According to LAK + Boltzmann transport with a constant relaxation time, NaHg [Cmcm] (r2SCAN structure, axes c < a < b) (remark: the same calculation in r2SCAN missed its lab check on Hall coefficients for a constant mean free path; so anisotropic that a polycrystal's value can lie far from the mean) has a normal Hall coefficient at 295 K (low field along a, negative for n-type conduction) of -2.10 ×10⁻¹⁰ m³/C, a normal Hall coefficient at 295 K (low field along b, negative for n-type conduction) of -2.70 ×10⁻¹⁰ m³/C, an ordinary Hall coefficient R0 in the low-field limit (T = 295 K, H ∥ c, negative for electrons) of -2.48 ×10⁻¹⁰ m³/C and an ordinary ⟨RH⟩ (295 K, B → 0, orientation average) of -2.42 ×10⁻¹⁰ m³/C.
At the r2SCAN+rVV10//rev-vdW-DF2 level, PF₃ adlayer on the Si-terminated MoSi₂(112) surface (tetragonal phase) (1.24 nm² cell) (remark: not checked against measurements) shows an average adsorption energy per adsorbate at a coverage of 0.8 nm⁻² (negative if bound) of -0.60 eV, an average adsorption energy per adsorbate at a coverage of 1.6 nm⁻² (negative if bound) of -0.60 eV, an average adsorption energy per adsorbate at a coverage of 2.4 nm⁻² (negative if bound) of -0.57 eV, an average adsorption energy per adsorbate at a coverage of 3.2 nm⁻² (negative if bound) of -0.58 eV and an average adsorption energy per adsorbate at a coverage of 4.0 nm⁻² (negative if bound) of -0.60 eV.
According to rev-vdW-DF2, the reaction H2O* + F* → HF* + OH* on Ir(211) (remark: not checked against measurements) has an energy of reaction with all species adsorbed separately of 0.12 eV.
At the LAK ΔSCF on r2SCAN geometries level, an O atom (bonded to 4 Hf at 2.04 to 2.83 Å; 2.6 Å from the defect's centre; 4.5 Å into the amorphous HfO2 from the electrode's outer plane) at an O vacancy (4.3 Å into the amorphous HfO2 from the electrode's outer plane) in a stack of metal-insulator-metal stack (amorphous HfO₂, TiN(001) electrodes) (remark: atoms' shifts narrowly missed their lab check; one small model of the interface; the stack has a lower, rebuilt form) shows an O 1s CLS vs. the same atom with the defect absent of 0.03 eV.
At the transition-state theory on HSE06-D3(BJ)//r2SCAN+rVV10 level, the reaction MoCl5 → MoCl4* + Cl* at a full inhibitor layer of (dimethylamino)trimethylsilane (bound by SiMe3(NMe2) + H* → SiC3H9* + C2H7N; 3.9 per nm²) on amorphous Ta₂O₅ surface with an OH density of 4.7 nm⁻² (1.27 nm² cell, gas at 10 Pa) (remark: not checked against measurements; from a constrained structure, not a true saddle; includes a rearrangement of the surface; one patch of a glass that a learned potential made; the final products' energy is unknown; the slab has a lower form; with estimated vibrations) shows a log10(net TOF / s⁻¹) at 250 °C, without competing reactions of -27.8, a log10(net TOF / s⁻¹) at 400 °C, without competing reactions of -21.6 and a log10(net TOF / s⁻¹) at 550 °C, without competing reactions of -17.6.
At the r²SCAN level, As on Rh's site at the intrinsic stacking fault on (111) in Rh [Fm-3m] (remark: this method missed its lab check) shows a change in fault energy per 1% of sites, estimated for a dilute random solid solution of -7.3 mJ/m².
At the optB88-vdW//rev-vdW-DF2 level, CHCCCH on Mo(321) (remark: the same calculation in rev-vdW-DF2 missed its lab check on binding energies) shows a ΔG_ads (harmonic approximation, 200 °C, 10 Pa) of -4.05 eV, a ΔG_ads (harmonic approximation, 300 °C, 10 Pa) of -3.77 eV and a ΔG_ads (harmonic approximation, 400 °C, 10 Pa) of -3.48 eV.
At the LC-ωPBE-D3(BJ)/SMD//B3LYP-D4 level, aqueous-phase scission of the silicon–oxygen bond in Si(OSiH₃)F₂-OSiH₃ (a molecular model for SiO₂) by the H₂PO₄⁻ ion (3 further explicit waters, etchant at 1 mol/L, associative path) (remark: this method missed its lab check; the change with temperature is unreliable) shows a log10 of the pseudo-first-order Eyring rate constant per bond in s⁻¹ at 80 °C and 1 mol/L etchant of 5.3 and a log10 of the pseudo-first-order Eyring rate constant per bond in s⁻¹ at 160 °C and 1 mol/L etchant of 4.8.
At the rev-vdW-DF2//r2SCAN+rVV10 level, the reaction GaCl3* → Ga vacancy + GaCl3(g) at a top Ga atom (originally bonded to 5 F) on GaF₃(011̄2) (5-fold-coordinated site) (2.01 nm² cell) (remark: not checked against measurements; a state may be metastable) shows an etch product desorption energy of 2.06 eV.
According to ωB97M-V without VV10//ωB97X-D3(BJ), gaseous GaCl2(NHtBu) (name: (tert-butylamido)dichlorogallium) (remark: not checked against measurements) has an electronic contribution to the mean static polarizability of 16.9 Å3.
According to LAK on r2SCAN geometries, an In atom (bonded to 5 O; 3.97 Å from the defect) at interstitial H (charge -1; as H on metal; nearest metals In at 1.9 Å, In at 1.9 Å, Ga at 3.2 Å, Ga at 3.2 Å and Zn at 3.3 Å) in amorphous InGaZnO4 of low density (4.75 g/cm³) (remark: such values missed their lab check, which had only other elements; a learned potential made the glass; usually not the lowest form at this charge; includes a lasting rearrangement of the glass) has a C_Q(¹¹⁵In) of -234 MHz.
According to RPBE//rev-vdW-DF2, Ni2Si [Pnma] has a ΔfH at T = 298 K within the harmonic approximation of -0.519 eV/atom.
At the r2SCAN+rVV10 level, the band of the antisymmetric deformation of CH3 bonded to N (4 modes per cell) at the reacting site after the step O-H* + O-Hf(C5H5)(NMe2)2* → (O)2Hf(C5H5)(NMe2)* + HNMe2 (earlier: HfCp(NMe2)3 binds at O-H and loses NMe2 as HNMe2) on a-SiO₂ (4.1 OH/nm²) (1.5 nm² cell) (remark: such values missed their lab check in r2SCAN+rVV10; one small patch, and a learned potential made the glass; the product may have lower forms) shows an intensity-weighted centroid of the harmonic frequencies of 1489 cm-1 and a harmonic wavenumber ν̃ of the deuterated analogue (D instead of H) of 1069 cm-1.
At the r2SCAN-D4//ωB97X-D3(BJ) level, gaseous ScH (name: scandium monohydride) (remark: not checked against measurements) shows an anion VDE of 0.73 eV.
At the LC-ωPBE-D3(BJ)/SMD//B3LYP-D4 with no outer waters level, the aqueous equilibrium [Co(HO2)2(H2O)3] + HO2⁻ ⇌ [Co(HO2)3(H2O)3]⁻ (ligand, in any protonation state: peroxide) (remark: the same calculation in ωB97M-V/SMD missed its lab check; the method's mean absolute error on like measurements is 8.8 log units) shows a decadic logarithm of the complexation constant at 25 °C of 3.8.
According to r2SCAN+rVV10, a surface Ni atom (bonded to 4 Si, and to O of the adsorbate; 0.1 Å above the adsorbate-free surface's top heavy atom) beside intact adsorbed CF3COOH on clean (010)-oriented NiSi surface (Pnma convention, b shorter than a and c) (coverage 0.89 per nm²) (remark: the thin slab distorts; the surface is metastable, as it has a lower form; at best metastable, as a reacted form is lower) has a smallest bonded Ni–Si distance of 2.20 Å, a longest Ni–Si bond length of 2.33 Å and a Ni–O bond length to the adsorbate of 2.12 Å.
At the DD-PBE0 on HSE06 geometries level, Mn_Ga in monoclinic Ga₂O₃ (charge 0, spin 2, on the Ga site with 6 O at a mean 2.00 Å, about C1 symmetry, nucleus: Ga with 6 O at 1.90 to 2.13 Å, 3.06 Å from the atom with the most spin) shows an e²qQ/h for ⁶⁹Ga of 11.6 MHz and a N↑ − N↓ in the atom's Voronoi cell of 0.003 electrons.
According to RPBE//r2SCAN+rVV10, the ligand transfer F* + AlCl(CH3)2 → CH3* + AlFCl(CH3), which hands CH3 to a top Zr atom (originally bonded to 5 F and 3 O) on fluorinated m-ZrO₂(1̄11), F areal density 18.0 × 10¹⁴ cm⁻² (1.33 nm² cell) (remark: r2SCAN+rVV10 missed its lab check on barriers; a higher saddle may lie on the way; a lower path may exist; the barrier may be largely the molecule's release from another site; the starting site has a lower form; the surface is metastable, as it has a lower form) has an activation energy from the adsorbed state of 1.22 eV, a relative energy of the transition state, with the separated reactants as zero of 1.18 eV, a barrier for the reverse step, starting from the adsorbed products of 0.83 eV and an Ea,overall (largest rise from any state to a later one, incl. desorption) of 1.22 eV.
At the r2SCAN-D4/SMD//B3LYP-D4 level, HF₂⁻ attack on SiH₃-Cl in water leading to Si–Cl cleavage (3 further explicit waters, etchant at 1 mol/L, associative path) (remark: this method missed its lab check; rough, as its top isn't a saddle) shows an effective activation Gibbs energy at 25 °C (maximum rise above the lowest preceding minimum, reactants included) of 23.5 kJ/mol and a log10 of the pseudo-first-order Eyring rate constant per bond in s⁻¹ at 25 °C and 1 mol/L etchant of 8.7.
At the CCSD(T)//ωB97X-D3(BJ) level, the gas-phase dissociative electron attachment e⁻ + NbO(OMe)2 → Nb(OMe)2⁻ + O (remark: not checked against measurements; some of this molecule's thresholds have a large triples correction) shows a 0 K thermochemical limit for the reaction of 6.76 eV.
According to rev-vdW-DF2, solid Er(phen)(acac)3 (molecular crystal, space group P21/c, 4 formula units per primitive cell) (remark: this method missed its lab check on differences between like compounds; this functional's sublimation energies depend on the pseudopotentials) has an electronic sublimation energy (no vibrational corrections) of 192.6 kJ/mol, a sublimation enthalpy at 298 K from the static energy with a −2RT correction of 187.6 kJ/mol, an energy cost of breaking up the lattice into free molecules without geometry relaxation of 206.3 kJ/mol and a ΔE_intra (crystal conformation → relaxed gas-phase conformation) of -13.7 kJ/mol.
At the PBE0-D3(BJ)//ωB97X-D3(BJ) level, the gas-phase dissociative electron attachment e⁻ + BMe2(SMe) → BMe(SMe) + CH3⁻ (remark: not checked against measurements) shows a 0 K thermochemical limit for the reaction of 4.27 eV.
At the r²SCAN level, an O atom (bonded to 2 Ga and 1 Zn at 1.83 to 1.98 Å) (the lower in coupling of 2 such) in amorphous gallium-zinc oxide (1:1 Ga:Zn) (defect-free, quenched sample 1) (remark: such values missed their lab check; a learned potential made the glass) shows a ¹⁷O quadrupole coupling C_Q (eQV_zz/h) of 4.57 MHz and an EFG asymmetry parameter η of 0.10.
According to PBE0-D3(BJ)//ωB97X-D3(BJ), the gas-phase dissociation BI2 → BI + I (remark: not checked against measurements) has a ΔE_diss(0 K) of 2.47 eV.
At the rev-vdW-DF2 level, CH₂CC(ads) → CH₂C(ads) + C(ads) on Ru(0001) shows a r‡(C–C), breaking bond of 2.02 Å, a magnitude of the TS imaginary frequency with the slab atoms held fixed of 395 cm-1, a transition-state net Bader charge of the adsorbate of -0.88 e and a ZPE difference between transition state and initial state of -0.04 eV.
At the PBE0-D3(BJ)//ωB97X-D3(BJ) level, the gas-phase ion-pair formation e⁻ + CF3OCH3 → CF3OCH2⁺ + H⁻ + e⁻ (parent molecule: methyl trifluoromethyl ether) (remark: not checked against measurements) shows a 0 K thermochemical limit for the reaction of 11.72 eV.
At the r2SCAN+rVV10 level, Ti(OMe)4 adsorbed on TiN(111), with a full layer of NH in the places of the next N (coverage 1.08 per nm², intact) (remark: an idealized termination) shows a deformation energy of the surface of 0.02 eV, a ΔE_def of the adsorbate of 0.02 eV, an adsorbate-surface interaction energy relative to the deformed fragments of -0.72 eV and a dispersion component of the adsorption energy from the nonlocal correlation functional of -0.48 eV.
At the LAK on r2SCAN geometries level, an H atom (neighbours Zn at 1.68 Å (which has 3 O), Zn at 1.74 Å (4 O), In at 1.95 Å (3 O); nearest O at 2.49 and 2.65 Å) at an O vacancy holding two H (charge 0; as two H on metals; the missing O was bonded to 4 In; nearest metals In at 2.3 Å, In at 2.6 Å, In at 2.6 Å, In at 2.8 Å and Zn at 3.0 Å) in amorphous In-Zn oxide (In:Zn = 1:2) (remark: such values missed their lab check, which had only other elements; a learned potential made the glass) shows a ²H quadrupole coupling constant C_Q of -0.057 MHz and an EFG asymmetry parameter η of 0.22.
According to ωB97M(2)//PBE0-D3(BJ), the gas-phase reaction Ni(CH2CHCH2)2 → NiH(CH2CHCH2) + CH2CCH2 (remark: not checked against measurements) has a molar reaction enthalpy at 298 K of 340.8 kJ/mol.
According to scalar-relativistic ωB97M-V, an isolated pair of neutral Ca atoms (lowest electronic state found, spin-unrestricted) (remark: unlike r2SCAN's) has a 2M_S at R = 0.25 Å of 0.00, a 2M_S at R = 0.35 Å of 0.00 and a 2M_S at R = 2.8 Å of 2.
According to GGA-PBEsol, ZrOsSi [Pnma] (r2SCAN structure, axes b < a < c) (remark: it has a gap, or nearly one, in some functional, so may be no metal) has a ballistic conductance per unit area across the (001) plane of 0.0943 ×10¹⁵ S/m², a ballistic conductance per unit area across the (100) plane of 0.0985 ×10¹⁵ S/m², a ballistic conductance per unit area across the (010) plane of 0.104 ×10¹⁵ S/m², a ballistic conductance per unit area across the (110) plane of 0.103 ×10¹⁵ S/m², a ballistic conductance per unit area across the (101) plane of 0.102 ×10¹⁵ S/m² and a ballistic conductance per unit area across the (011) plane of 0.106 ×10¹⁵ S/m².
At the RPBE level, SiC [P6₃mc] (4H polytype, in shear on (0001) along [1-100], other stresses relaxed) shows a true shear stress at a shear strain of 21% of 26.5 GPa, a true shear stress at a shear strain of 24.5% of 28.7 GPa, a true shear stress at a shear strain of 28% of 29.8 GPa and a true shear stress at a shear strain of 28.9% of 29.7 GPa.